We ran transition-state theory on RPBE on an individual Ni adatom on the (111) face of nickel (remark: the same calculation in r2SCAN+rVV10 missed its lab check on barriers) and found that its Γ_hop per path in the easiest direction at 25 °C is 5.5e+10 s⁻¹. When a single Co adatom on one layer of pseudomorphic Al on Ru(0001) is calculated with transition-state theory on r2SCAN+rVV10 (remark: not checked against measurements; functionals disagree on its spin; the added element's arrangement is assumed), the Γ_hop per path in the easiest direction at 25 °C is 2.2e+08 s⁻¹, the Γ_hop per path in the easiest direction at 100 °C is 1.6e+09 s⁻¹, the Γ_hop per path in the easiest direction at 250 °C is 1.5e+10 s⁻¹ and the Γ_hop per path in the easiest direction at 400 °C is 5.2e+10 s⁻¹. When a single Cu adatom on W(110) with Ti in a quarter of its top layer is calculated with transition-state theory on RPBE with r2SCAN+rVV10's prefactor (remark: not checked against measurements; the added element's arrangement is assumed), the Γ_hop per path in the easiest direction at 25 °C is 48000 s⁻¹, the Γ_hop per path in the easiest direction at 100 °C is 1.7e+06 s⁻¹, the Γ_hop per path in the easiest direction at 250 °C is 9.5e+07 s⁻¹ and the Γ_hop per path in the easiest direction at 400 °C is 9e+08 s⁻¹. We ran transition-state theory on RPBE on a single Mo adatom on one layer of pseudomorphic Ru on Cu(111) (remark: not checked against measurements; the search for paths was incomplete; a saddle lies slightly off the traced path; the adatom is partly embedded, or the surface buckles under it; the added element's arrangement is assumed; the prefactor is assumed, and may be tenfold off) and found that its Γ_hop per path in the easiest direction at 25 °C is 2.7e+08 s⁻¹, its Γ_hop per path in the easiest direction at 100 °C is 2.5e+09 s⁻¹, its Γ_hop per path in the easiest direction at 250 °C is 3.6e+10 s⁻¹ and its Γ_hop per path in the easiest direction at 400 °C is 1.6e+11 s⁻¹. We ran transition-state theory on rev-vdW-DF2 with r2SCAN+rVV10's prefactor on a single Mo adatom supported on a WSe2 monolayer sheet (remark: the same calculation in r2SCAN+rVV10 missed its lab check on barriers) and found that its Γ_hop per path in the easiest direction at 25 °C is 2.1e+10 s⁻¹ and its Γ_hop per path in the easiest direction at 100 °C is 4.9e+10 s⁻¹. When a single Mo adatom on Ir(111) under 1.5% of biaxial tension is calculated with transition-state theory on RPBE with r2SCAN+rVV10's prefactor (remark: not checked against measurements), the Γ_hop per path in the easiest direction at 25 °C is 490 s⁻¹, the Γ_hop per path in the easiest direction at 100 °C is 47000 s⁻¹, the Γ_hop per path in the easiest direction at 250 °C is 8.6e+06 s⁻¹ and the Γ_hop per path in the easiest direction at 400 °C is 1.5e+08 s⁻¹. When a single adatom of Ru on Ta(110) with one quarter of its top-layer sites taken by Pt is calculated with transition-state theory on r2SCAN+rVV10 (remark: not checked against measurements; the added element's arrangement is assumed), the Γ_hop per path in the easiest direction at 25 °C is 2.6e-07 s⁻¹, the Γ_hop per path in the easiest direction at 100 °C is 0.0017 s⁻¹, the Γ_hop per path in the easiest direction at 250 °C is 37 s⁻¹ and the Γ_hop per path in the easiest direction at 400 °C is 9600 s⁻¹. We ran transition-state theory on RPBE with PBEsol's prefactor on a single Cu adatom on one layer of pseudomorphic Ru on Rh(111) (remark: not checked against measurements; the added element's arrangement is assumed) and found that its Γ_hop per path in the easiest direction at 25 °C is 4.5e+10 s⁻¹ and its Γ_hop per path in the easiest direction at 100 °C is 9.7e+10 s⁻¹. When an individual Sn adatom on monolayer graphene is calculated with transition-state theory on r2SCAN+rVV10 (remark: this method missed its lab check on barriers; only a scale, as the barrier is under 3 kT), the Γ_hop per path in the easiest direction at 25 °C is 2.4e+11 s⁻¹, the Γ_hop per path in the easiest direction at 100 °C is 2.7e+11 s⁻¹, the Γ_hop per path in the easiest direction at 250 °C is 3e+11 s⁻¹ and the Γ_hop per path in the easiest direction at 400 °C is 3.2e+11 s⁻¹. We ran transition-state theory on r2SCAN+rVV10 on a single Mo adatom on Ag(100) (remark: this method missed its lab check on barriers) and found that its Γ_hop per path in the easiest direction at 25 °C is 62000 s⁻¹, its Γ_hop per path in the easiest direction at 100 °C is 2.1e+06 s⁻¹, its Γ_hop per path in the easiest direction at 250 °C is 1.2e+08 s⁻¹ and its Γ_hop per path in the easiest direction at 400 °C is 1.1e+09 s⁻¹. When a single Pt adatom on bare NiSi(010), in the setting Pnma, whose b is the shortest axis is calculated with transition-state theory on rev-vdW-DF2 with r2SCAN+rVV10's prefactor (remark: the same calculation in r2SCAN+rVV10 missed its lab check on barriers; probably depends on the cell's size; the thin slab distorts; the surface is metastable, as it has a lower form), the Γ_hop per path in the easiest direction at 25 °C is 34 s⁻¹, the Γ_hop per path in the easiest direction at 100 °C is 5400 s⁻¹, the Γ_hop per path in the easiest direction at 250 °C is 1.7e+06 s⁻¹ and the Γ_hop per path in the easiest direction at 400 °C is 4.2e+07 s⁻¹. We ran transition-state theory on r2SCAN+rVV10 with rev-vdW-DF2's prefactor on a single F adatom on bare TiN(111), ending in Ti (remark: this method missed its lab check on barriers; the program warned about an electronic state; the slab's magnetism may be an artefact) and found that its Γ_hop per path in the easiest direction at 25 °C is 380000 s⁻¹, its Γ_hop per path in the easiest direction at 100 °C is 1e+07 s⁻¹, its Γ_hop per path in the easiest direction at 250 °C is 4.3e+08 s⁻¹ and its Γ_hop per path in the easiest direction at 400 °C is 3.4e+09 s⁻¹. We ran transition-state theory on HSE06//r2SCAN+rVV10 with r2SCAN+rVV10's prefactor on a single Au atom adsorbed on the Cl-passivated Si(100)-2×1 surface with one Cl per dimer atom (remark: the same calculation in r2SCAN+rVV10 missed its lab check on barriers; it lies within the top layers, so is no ordinary adatom; only a scale, as the barrier is under 3 kT) and found that its Γ_hop per path in the easiest direction at 100 °C is 5.6e+10 s⁻¹, its Γ_hop per path in the easiest direction at 250 °C is 1.2e+11 s⁻¹ and its Γ_hop per path in the easiest direction at 400 °C is 1.7e+11 s⁻¹. We ran transition-state theory on r2SCAN+rVV10 with RPBE's prefactor on a single Mo adatom on Co(0001) under 3% of biaxial compression (remark: not checked against measurements; only a scale, as the barrier is under 3 kT) and found that its Γ_hop per path in the easiest direction at 400 °C is 1.7e+11 s⁻¹. When a single Ru adatom on 1.5% biaxially tensile-strained Mo(110) is calculated with transition-state theory on RPBE with r2SCAN+rVV10's prefactor (remark: not checked against measurements), the Γ_hop per path in the easiest direction at 25 °C is 9.7 s⁻¹, the Γ_hop per path in the easiest direction at 100 °C is 1800 s⁻¹, the Γ_hop per path in the easiest direction at 250 °C is 680000 s⁻¹ and the Γ_hop per path in the easiest direction at 400 °C is 1.8e+07 s⁻¹. We ran transition-state theory on r2SCAN+rVV10 with rev-vdW-DF2's prefactor on an adsorbed Nb monomer on clean θ-TaN(0001) (Ta-terminated) (remark: this method missed its lab check on barriers; the program warned about an electronic state; the slab's magnetism may be an artefact) and found that its Γ_hop per path in the easiest direction at 25 °C is 2.6e+09 s⁻¹, its Γ_hop per path in the easiest direction at 100 °C is 9.6e+09 s⁻¹ and its Γ_hop per path in the easiest direction at 250 °C is 4.2e+10 s⁻¹. We ran transition-state theory on rev-vdW-DF2 with r2SCAN+rVV10's prefactor on a single H adatom on bare AlN(10-10) (remark: the same calculation in r2SCAN+rVV10 missed its lab check on barriers) and found that its Γ_hop per path in the easiest direction at 25 °C is 1.9e-10 s⁻¹, its Γ_hop per path in the easiest direction at 100 °C is 8.1e-06 s⁻¹, its Γ_hop per path in the easiest direction at 250 °C is 1.6 s⁻¹ and its Γ_hop per path in the easiest direction at 400 °C is 1500 s⁻¹. We ran transition-state theory on RPBE with r2SCAN+rVV10's prefactor on Ru_1 on clean NiAl(110) (remark: the same calculation in r2SCAN+rVV10 missed its lab check on barriers) and found that its Γ_hop per path in the easiest direction at 25 °C is 9200 s⁻¹, its Γ_hop per path in the easiest direction at 100 °C is 480000 s⁻¹, its Γ_hop per path in the easiest direction at 250 °C is 4.4e+07 s⁻¹ and its Γ_hop per path in the easiest direction at 400 °C is 5.4e+08 s⁻¹. When a single Mo adatom on Os(0001) is calculated with transition-state theory on r2SCAN+rVV10 (remark: this method missed its lab check on barriers), the Γ_hop per path in the easiest direction at 25 °C is 120 s⁻¹, the Γ_hop per path in the easiest direction at 100 °C is 14000 s⁻¹, the Γ_hop per path in the easiest direction at 250 °C is 3.5e+06 s⁻¹ and the Γ_hop per path in the easiest direction at 400 °C is 7.5e+07 s⁻¹. When one copper atom adsorbed on the bare (0001) face of β-phase Si3N4 is calculated with transition-state theory on r2SCAN+rVV10 (remark: this method missed its lab check on barriers; the surface is metastable, as it has a lower form), the Γ_hop per path in the easiest direction at 25 °C is 2.7 s⁻¹, the Γ_hop per path in the easiest direction at 100 °C is 720 s⁻¹, the Γ_hop per path in the easiest direction at 250 °C is 410000 s⁻¹ and the Γ_hop per path in the easiest direction at 400 °C is 1.4e+07 s⁻¹. We ran transition-state theory on r2SCAN+rVV10 with PBEsol's prefactor on a single Ti adatom on Ti(0001) (remark: this method missed its lab check on barriers) and found that its Γ_hop per path in the easiest direction at 25 °C is 4.5e+07 s⁻¹, its Γ_hop per path in the easiest direction at 100 °C is 3.5e+08 s⁻¹, its Γ_hop per path in the easiest direction at 250 °C is 3.6e+09 s⁻¹ and its Γ_hop per path in the easiest direction at 400 °C is 1.3e+10 s⁻¹.